According to ωB97X-V, the product adduct in the gas-phase ligand-exchange reaction of WOF4 with Ga(CH3)3 to give WO(CH3)F3 and Ga(CH3)2F (spin-zero state) has an interatomic distance R(W-F) for the bond cleaved during the reaction of 2.19 Å, a W-F Mayer bond order (bond broken by the reaction) of 0.35, an interatomic distance R(Ga-C) for the bond cleaved during the reaction of 3.60 Å, a Ga-C Mayer bond order (bond broken by the reaction) of 0.00, a r(W–C) for the bond made in the reaction of 2.13 Å and a Mayer bond order for the tungsten–carbon bond established in the course of the reaction of 1.09.
At the ωB97X-D3(BJ) level, an intermediate of the gas-phase reaction WF6 + Si(NH2)(OSiH3)3 → W(NH2)F5 + SiF(OSiH3)3 (singlet, with both the old and the new bonds; second reactant: a molecular model of an amino group on oxide; surface modeled: silicon oxynitride) shows an interatomic distance R(W-F) for the bond cleaved during the reaction of 2.17 Å, a W-F Mayer bond order (bond broken by the reaction) of 0.39, an interatomic distance R(Si-N) for the bond cleaved during the reaction of 1.94 Å, a Si-N Mayer bond order (bond broken by the reaction) of 0.83, a r(W–N) for the bond made in the reaction of 2.12 Å and a Mayer bond order for the tungsten–nitrogen bond established in the course of the reaction of 0.79.
At the ωB97X-D3(BJ) level, WOF4 + CH3CH2OH → WO(CH3CH2O)F3 + HF (gas-phase protonolysis) shows a first reactant's reacting W–F bond length of 1.85 Å, a MBO(W–F) for the reacting bond in the first reactant of 1.02, a Hirshfeld charge of W in the first reactant of 1.01 e, a reacting H-O bond distance in reactant 2 of 0.96 Å and a Mayer bond index for the H-O bond that reacts in the second reactant of 0.98.
According to ωB97X-D3(BJ), the exit-channel complex of the gas-phase WOF4 + GeH3 → WOF3 + GeH3F abstraction (calculated as a doublet) has an interatomic distance R(W-F) for the bond cleaved during the reaction of 2.16 Å, a W-F Mayer bond order (bond broken by the reaction) of 0.30, a r(Ge–F) for the bond made in the reaction of 1.83 Å and a Mayer bond order for the germanium–fluorine bond established in the course of the reaction of 0.64.
According to ωB97X-D3(BJ), the TS for the homogeneous vapor-phase exchange of ligands that converts WOF4 and SiCl(CH3)3 into WOClF3 and SiF(CH3)3 (on the S = 0 spin surface) has a breaking W–F bond length of 2.09 Å, a Mayer bond order of the scissile tungsten–fluorine bond of 0.42, a breaking Si–Cl bond length of 2.46 Å, a Mayer bond order of the scissile silicon–chlorine bond of 0.50, a distance between the W and Cl atoms of the bond being made of 2.42 Å and a Mayer bond order of the developing tungsten–chlorine bond of 0.68.
According to ωB97X-D3(BJ), the reactant complex of the gas-phase silylation WOF4 + SiH2Cl2 → WO(SiHCl2)F3 + HF (singlet) has an interatomic distance R(W-F) for the bond cleaved during the reaction of 1.87 Å, a W-F Mayer bond order (bond broken by the reaction) of 0.93, an interatomic distance R(H-Si) for the bond cleaved during the reaction of 1.47 Å, a H-Si Mayer bond order (bond broken by the reaction) of 0.95, a r(W–Si) for the bond made in the reaction of 3.84 Å and a Mayer bond order for the tungsten–silicon bond established in the course of the reaction of 0.00.
At the ωB97X-D3(BJ) level, the gas-phase protolysis WO2ClF + HF → WO2F2 + HCl shows a d(W–F) of the new bond in the first product of 1.85 Å, a MBO(W–F) for the new bond in the first product of 0.96, a charge on W in the first product from Hirshfeld population analysis of 1.00 e, a r(H–Cl) for the bond formed in the second product of 1.28 Å and a H-Cl Mayer BO (bond formed, product 2) of 0.99.
According to ωB97X-D3(BJ), the reactant complex of the gas-phase abstraction WF6 + GeH3 → WF5 + GeH3F (doublet) has an interatomic distance R(W-F) for the bond cleaved during the reaction of 1.84 Å, a W-F Mayer bond order (bond broken by the reaction) of 1.07, a r(Ge–F) for the bond made in the reaction of 3.42 Å and a Mayer bond order for the germanium–fluorine bond established in the course of the reaction of 0.00.
At the ωB97X-D3(BJ) level, the exit-channel complex of the gas-phase WOF4 + SiH3 → WOF3 + SiH3F abstraction (calculated as a doublet) shows an interatomic distance R(W-F) for the bond cleaved during the reaction of 2.22 Å, a W-F Mayer bond order (bond broken by the reaction) of 0.24, a r(Si–F) for the bond made in the reaction of 1.67 Å and a Mayer bond order for the silicon–fluorine bond established in the course of the reaction of 0.81.